| Compound | Space group | System | experimental value | Method | Lowest zone-center optical phonon frequency (negative if imaginary) [cm-1] | ⟨ε_∞⟩ |
|---|---|---|---|---|---|---|
| AlN (aluminum nitride) | #194 | NiAs-type input structure | AlN (P63mc): electronic permittivity 4.6 | DFT-PBEsol | 200.1 | 5.288 |